First-principles data

HfO2 (polar orthorhombic, Pca2_1) co-doped with Y on 12.5% and Ce on 6.25% of cation sites, with charge-compensating vacancies on 3.12% of the O sublattice (zero stress, one Hf26Y4Ce2O62 special quasirandom structure (SQS)) was studied in r2SCAN+rVV10 (remark: the polar phase is strongly distorted), where its average Bader charge of Y equals 2.25 e, its average Bader charge of Hf equals 2.73 e, its average Bader charge of Ce equals 2.41 e and its average Bader charge of O equals -1.37 e.
Within HSE06 hybrid DFT, a pair made of a nitrogen vacancy and oxygen substituting for nitrogen in beta-Si3N4 (charge -1, spin 1/2, on the N site with 3 Si at a mean 1.73 Å and the N site with 3 Si at a mean 1.74 Å, about Cs symmetry, nucleus: N with 3 Si at 1.72 to 1.74 Å, 3.77 Å from the atom with the most spin, mean of 2 alike) is found to have an a_iso(¹⁴N) of 2.14 MHz, an axial part b of the ¹⁴N hyperfine interaction (A∥ = a_iso + 2b) of 0.55 MHz, a C_Q(¹⁴N) of -2.33 MHz, a η_EFG of 0.12, an integrated spin magnetization in the atom's Voronoi volume of 0.016 electrons and an atomic s spin population ρ_s (PAW sphere) of 0.001 electrons.